First-principles data

crystal & symmetry & system & theory & remark & result \\
\hline
Co$_{2}$Pt & P-3m1, trigonal & under biaxial strain of +1% in the (0001) plane & GGA-PBEsol & doubtful & magnetocrystalline anisotropy energy E$_{MCA}$ (positive favors an easy axis) 0.015 meV per atom; magneto-crystalline anisotropy energy (MAE) per volume (positive values favour an easy axis) 0.187 MJ/m³ \\
InGaMgS4 & R3m & - & GGA-PBEsol & without LO-TO splitting & highest Γ-point phonon frequency 385 cm⁻¹ \\
Ga$_{4}$AlP$_{2}$As$_{3}$ & Imm2, orthorhombic & under biaxial strain of +2.4% in the (010) plane & r²SCAN & - & theoretical lowest direct bandgap 1.164 eV \\
Ba$_{2}$CdO$_{3}$ & I4/mmm, tetragonal & - & vdW-DF-C09 & - & electron band mass 0.37 m_e \\
CaCoF5 & C2/m & - & CAM-B3LYP & - & maximum local spin moment 3.311 μ_B \\
FeCoNi$_{2}$ & I4/mmm, tetragonal & under biaxial strain of -2.4% in the (001) plane & PBEsol+DMFT & - & theoretical band gap 0.00 eV \\
IrPd$_{2}$NiSi$_{4}$ & Pm, monoclinic & - & r²SCAN & - & atomic volume 14.0 Å³/atom \\
HfAlGa$_{2}$ & P4/mmm, tetragonal & - & GGA-PBEsol & - & enthalpy of formation -0.39 eV atom⁻¹ \\
Ba3Ge2Si2 & Immm & at 6 GPa & PET-OMat-S (machine-learned potential) & - & atomic volume 26.5 Å³/atom \\
Zn$_{2}$Si$_{2}$P$_{3}$Sb & C2, monoclinic & - & HSE & - & theoretical band gap 1.55 eV \\
La$_{2}$TaNbO$_{8}$ & C2, monoclinic & under biaxial strain of -0.8% in the (100) plane & GGA-PBEsol & doubtful & directionally averaged hole effective mass (harmonic mean) 2.254 m_e \\
ScBiO3 & C2/m & - & WC & doubtful & electron band mass 1.13 m_e \\
KLiNb$_{2}$O$_{6}$ & R3, rhombohedral & - & GGA-PBEsol & - & atomic volume 14.9 Å³/atom \\
SrLa$_{2}$Zn$_{3}$Ag$_{3}$ & P-62m, hexagonal & - & PET-OMat-S (machine-learned potential) & - & G$_{H}$ 14.03 GPa; polycrystalline Young's modulus (Hill) 38.11 GPa; elastic stiffness coefficient c$_{11}$ 82.11 GPa; elastic stiffness coefficient c$_{12}$ 49.44 GPa; elastic stiffness coefficient c$_{13}$ 36.19 GPa; elastic stiffness coefficient c$_{33}$ 40.43 GPa \\
TiSn$_{3}$S$_{6}$Se$_{2}$ & C2, monoclinic & under biaxial strain of -1.6% in the (100) plane & r²SCAN & - & strain energy E$_{s}$ 2.878 meV per atom; avg. in-plane stress (+ = tension) -1.172 GPa \\
C14H12F4I2N2 & P21/c & - & LDA & - & enthalpy of formation -0.37 eV atom⁻¹ \\